According to r2SCAN, Ag3 Si1 Sr1 in P4/nmm has a number of 4d electrons per silver atom in filled states of 9.8, a silver 4d band centre (filled states only, Fermi level at zero) of -5.37 eV, a number of 3p electrons per silicon atom in filled states of 3.6 and a silicon 3p band centre (filled states only, Fermi level at zero) of -2.99 eV.
According to r2SCAN, Ga15 Zn1 in P6̄m2 has a main component Vzz of the EFG tensor at Zn of -3.93 ×10²¹ V/m², an electric field gradient asymmetry η at the zinc nucleus of 0.00, a modulus of the zinc nuclear quadrupole coupling e²Qq/h of 11.6 MHz and a position of the highest-frequency peak in the zinc NQR spectrum of 3.48 MHz.
At the r2SCAN level, Ga1 Nb1 Pt1 Ru1 in I4̄m2 shows a main component Vzz of the EFG tensor at Nb of -2.78 ×10²¹ V/m², an electric field gradient asymmetry η at the niobium nucleus of 0.00, a modulus of the niobium nuclear quadrupole coupling e²Qq/h of 21.5 MHz, a position of the highest-frequency peak in the niobium NQR spectrum of 3.58 MHz, a main component Vzz of the EFG tensor at Ru of -2.17 ×10²¹ V/m² and an electric field gradient asymmetry η at the ruthenium nucleus of 0.00.
At the r2SCAN level, Nb1 Ru1 Ta1 V1 in F4̄3m shows an interband ε2 at 0.5 eV of 57, an interband ε2 at 0.75 eV of 53, an interband ε2 at 1 eV of 55, an interband ε2 at 1.25 eV of 40, an interband ε2 at 1.5 eV of 41 and an interband ε2 at 2 eV of 41.
At the GW (G0W0@HSE06) level, GeSb2Te4 in R3m shows a theoretical direct gap Eg^dir of 0.48 eV, a quasi-particle pole strength at the valence band top of 0.77 and a QP weight at the CBM of 0.77.
According to r2SCAN, α-eucryptite (LiAlSiO4) in R3 has a shortest Si–O distance of 1.62 Å, a shortest Al–O distance of 1.75 Å and a shortest Li–O distance of 1.94 Å.
According to r2SCAN, Ir8 Rh1 in I4/mmm has a PDOS(EF) of rhodium 4d orbitals per eV per atom of Rh of 0.75 and a PDOS(EF) of iridium 5d orbitals per eV per atom of Ir of 0.82.
At the r2SCAN level, Co1 In3 La3 Sn2 in P6̄2m shows an average QTAIM atomic volume of La of 24.6 Å^3, an average QTAIM atomic volume of Co of 19.3 Å^3, an average QTAIM atomic volume of In of 26.4 Å^3 and an average QTAIM atomic volume of Sn of 34.2 Å^3.
According to r2SCAN+U, Co1 O24 P6 Sn2 Ti3 in P1 has an electron DOS mass mde of 27 m₀, an effective density of states in the conduction band at 300 K of 3.5e+21 cm⁻³, an energy difference from the first conduction band to the next with the same spin of 0.00 eV, a separation between the spin-up and spin-down conduction band minima of 0.00 eV, a m*_DOS,h of 13 m₀ and a valence-band effective DOS at 300 K of 1.2e+21 cm⁻³.
At the r2SCAN+rVV10 level, C₁₆H₂₈Cl₆MnN₄ in P1̄ shows an elastic stiffness constant C44 of 10.4 GPa, an elastic stiffness constant C55 of 13.6 GPa, an elastic stiffness constant C66 of 6.7 GPa, an elastic stiffness constant C14 of 1.5 GPa, an elastic stiffness constant C15 of 6.4 GPa and an elastic stiffness constant C16 of 0.7 GPa.
According to r2SCAN+rVV10, C₁₈H₁₆Cl₂N₄O₂S₂ in P1̄ has a number of 2p electrons per nitrogen atom in filled states of 3.6, a band center ε_2p − E_VBM of occupied N states of -5.95 eV, a number of 3p electrons per sulfur atom in filled states of 4.4, a band center ε_3p − E_VBM of occupied S states of -1.14 eV, a number of 3p electrons per chlorine atom in filled states of 5.0 and a band center ε_3p − E_VBM of occupied Cl states of -3.52 eV.
At the r2SCAN level, Al1 C2 Cr4 In1 in P6̄m2 shows a mean net atomic charge of Cr from Bader analysis of 0.90 e, a mean net atomic charge of In from Bader analysis of -0.39 e, a mean net atomic charge of Al from Bader analysis of 0.01 e and a mean net atomic charge of C from Bader analysis of -1.61 e.
At the r2SCAN level, Pt6 Ti1 V1 in P4/mmm shows a compression modulus of 253 GPa.
At the r2SCAN+rVV10 level, C₁₂H₁₆Br₂CuN₈ in C2/c shows an energy offset ΔE to the next same-spin valence band of 0.00 eV and an absolute VBM↑–VBM↓ separation of 0.42 eV.
According to r2SCAN, C2 Mg1 O6 Rb2 in R3̄m has an average QTAIM atomic volume of Rb of 22.0 Å^3, an average QTAIM atomic volume of Mg of 4.8 Å^3, an average QTAIM atomic volume of C of 3.3 Å^3 and an average QTAIM atomic volume of O of 14.8 Å^3.
At the r2SCAN level, CoPt5P in P4/mmm shows a Co spin moment magnitude (with SOC) of 2.41 μB.